First-principles data

O-deficient orthorhombic Pca2_1 Hf0.5Zr0.5O2 with uncompensated vacancies on 3.12% of the O sites, (111) layer biaxially strained by +2%, one Hf16Zr16O62 quasirandom cell, no configurational averaging
functional: PBEsol
remark: not checked against measurements
lattice constant a: 5.286 Å
lattice constant b: 5.080 Å
lattice constant c: 5.068 Å

polar orthorhombic (Pca21) Hf0.5Zr0.5O2 with Ga on 6.25% of the cation sites and compensating vacancies on 1.56% of the O sites, (111) film at 0% biaxial strain, one quasi-random Hf15Zr15Ga2O63 cell
functional: PBEsol
remark: not checked against measurements
lattice constant a: 5.237 Å
lattice constant b: 5.022 Å
lattice constant c: 5.048 Å

rock salt GaN with Sc on 16.7% of the cation sites, stress-free, one quasi-random Ga40Sc8N48 cell
functional: r2SCAN+rVV10
lattice constant a: 4.263 Å

Pca2_1 Hf0.5Zr0.5O2:Ge with 3.12% Ge on the cation sublattice and 3.12% uncompensated O vacancies on the O sublattice, unstressed, disorder represented by a single Zr16Hf15GeO62 quasirandom cell
functional: r2SCAN+rVV10
remark: not checked against measurements
lattice constant a: 5.259 Å
lattice constant b: 5.034 Å
lattice constant c: 5.074 Å